{"formula": "β-Si₃N₄", "case": "under biaxial strain of +1.5% in the (0001) plane, other dimensions fixed", "xc": "PET-MAD-S 1.6 (machine-learned potential)", "energy relative to the unstrained cell [meV/atom]": 8.296, "mean in-plane stress, positive in tension [GPa]": 8.323}
{"formula": "rhombohedral RbKSn₂O₃", "sg": "R3̄m", "case": "under biaxial strain of +1% in the (0001) plane, other dimensions fixed", "xc": "GGA-PBE", "energy relative to the unstrained cell [meV/atom]": 1.346, "mean in-plane stress, positive in tension [GPa]": 0.881}
{"formula": "trigonal WSSe", "sg": "P3̄m1", "case": "(0001)-plane biaxial strain: -2%", "xc": "PET-MAD-S 1.6+D3(BJ) (machine-learned potential)", "energy relative to the unstrained cell [meV/atom]": 13.29, "mean in-plane stress, positive in tension [GPa]": -5.607}
{"formula": "monoclinic NaLaScNbO₆", "sg": "C2/m", "case": "+3% axial strain in the [100] direction", "xc": "r²SCAN", "energy relative to the unstrained cell [meV/atom]": 7.718, "uniaxial stress, positive in tension [GPa]": 6.395}
{"formula": "Sc2InAl2N5", "sg": "C2/m", "case": "-1% biaxial strain in the (010) plane", "xc": "PET-OMat-S (machine-learned potential)", "energy relative to the unstrained cell [meV/atom]": 2.986, "mean in-plane stress, positive in tension [GPa]": -4.515}
{"formula": "tetragonal MgCdPb₂O₄", "sg": "I4mm", "case": "(001)-plane biaxial strain: -0.8%", "xc": "rVV10", "energy relative to the unstrained cell [meV/atom]": 1.051, "mean in-plane stress, positive in tension [GPa]": -1.147}
{"formula": "orthorhombic ordered Ge₀.₂₅Si₀.₇₅O₂", "sg": "Cmmm", "case": "(001)-plane biaxial strain: +1.6%", "xc": "rigid-ion Morse (force field)", "energy relative to the unstrained cell [meV/atom]": 5.505, "mean in-plane stress, positive in tension [GPa]": 6.111}
{"formula": "ZrS₂", "case": "sheet, +1.5% uniaxial strain along the shortest lattice vector, other dimensions fixed", "xc": "GGA-PBE", "energy relative to the unstrained cell [meV/atom]": 1.910, "uniaxial stress, positive in tension [N/m]": 1.081}
{"formula": "1T-SnSe₂", "case": "-1% axial strain in the [11̄00] direction", "xc": "PBE+D3(BJ)", "energy relative to the unstrained cell [meV/atom]": 0.723, "uniaxial stress, positive in tension [GPa]": -0.903}
{"formula": "Ti2Ru3Al3", "sg": "P-4m2", "case": "+1.6% biaxial strain in the (100) plane", "xc": "PET-OMat-S (machine-learned potential)", "energy relative to the unstrained cell [meV/atom]": 2.724, "mean in-plane stress, positive in tension [GPa]": 1.776}
{"formula": "rhombohedral Sb₂Te₃", "sg": "R3̄m", "case": "(0001)-plane biaxial strain: +1.5%", "xc": "PET-MAD-S 1.6+D3(BJ) (machine-learned potential)", "energy relative to the unstrained cell [meV/atom]": 2.588, "mean in-plane stress, positive in tension [GPa]": 0.824}
{"formula": "K5RbS6", "sg": "Amm2", "case": "-4.5% biaxial strain in the (100) plane, other dimensions held", "xc": "PET-MAD-S 1.6 (machine-learned potential)", "energy relative to the unstrained cell [meV/atom]": 22.46, "mean in-plane stress, positive in tension [GPa]": -2.816}
{"formula": "CoAl4", "sg": "I4/m", "case": "-0.8% uniaxial strain along [001]", "xc": "EAM (force field)", "energy relative to the unstrained cell [meV/atom]": 0.273, "uniaxial stress, positive in tension [GPa]": -0.698}
{"formula": "monoclinic Fe₈Co₅Ni₃", "sg": "P2/m", "case": "under biaxial strain of +1.6% in the (001) plane, other dimensions fixed", "xc": "MACE-MPA-0 (machine-learned potential)", "remark": "doubtful: it relaxed to a cell whose proportions differ from the given one's by over 8%", "energy relative to the unstrained cell [meV/atom]": 7.853, "mean in-plane stress, positive in tension [GPa]": 6.502}
{"formula": "monoclinic Ti₃PtSi₄", "sg": "Pm", "case": "+0.5% axial strain in the [010] direction", "xc": "PET-OMat-S (machine-learned potential)", "energy relative to the unstrained cell [meV/atom]": 0.152, "uniaxial stress, positive in tension [GPa]": 0.646}
{"formula": "NiAs-type CrSe", "sg": "P6₃/mmc", "case": "under +3.6% shear between [11̄00] and [0001]", "xc": "CHGNet 0.3.0 (machine-learned potential)", "remark": "not the ground state", "energy relative to the unstrained cell [meV/atom]": 2.097, "shear stress [GPa]": 0.872}
{"formula": "monoclinic Mg₂SiGeN₄", "sg": "Pc", "case": "(010)-plane biaxial strain: -0.75%", "xc": "PBE+D3", "energy relative to the unstrained cell [meV/atom]": 1.201, "mean in-plane stress, positive in tension [GPa]": -2.252}
{"formula": "monoclinic La₃Sc₂N₅", "sg": "C2/m", "case": "(001)-plane biaxial strain: +0.5%", "xc": "GGA-PBEsol", "energy relative to the unstrained cell [meV/atom]": 0.616, "mean in-plane stress, positive in tension [GPa]": 1.406}
{"formula": "monoclinic W₂MoSi₆", "sg": "C2/m", "case": "-1.5% axial strain in the [100] direction", "xc": "PET-OMat-S (machine-learned potential)", "energy relative to the unstrained cell [meV/atom]": 4.150, "uniaxial stress, positive in tension [GPa]": -6.578}
{"formula": "olivine LiCdPO₄", "case": "-1.5% axial strain in the [100] direction", "xc": "GGA-PBEsol", "energy relative to the unstrained cell [meV/atom]": 0.745, "uniaxial stress, positive in tension [GPa]": -1.187}
{"formula": "orthorhombic PbBr₂", "sg": "Cmce", "case": "(001)-plane biaxial strain: -1%", "xc": "DFT-LDA", "energy relative to the unstrained cell [meV/atom]": 0.693, "mean in-plane stress, positive in tension [GPa]": -0.340}
{"formula": "tetragonal Ti₂Ru₃RhAl₂", "sg": "P4/mmm", "case": "(001)-plane biaxial strain: -2%", "xc": "GGA-PBE", "remark": "doubtful", "energy relative to the unstrained cell [meV/atom]": 16.01}
{"formula": "BaSr2Ti3O9", "sg": "P-3m1", "case": "-2% biaxial strain in the (0001) plane", "xc": "rigid-ion Morse (force field)", "energy relative to the unstrained cell [meV/atom]": 12.27, "mean in-plane stress, positive in tension [GPa]": -8.261}
{"formula": "2H-PbI₂", "sg": "P3̄m1", "case": "under biaxial strain of -2.25% in the (0001) plane, other dimensions fixed", "xc": "PBE+D3(BJ)", "energy relative to the unstrained cell [meV/atom]": 5.004, "mean in-plane stress, positive in tension [GPa]": -0.886}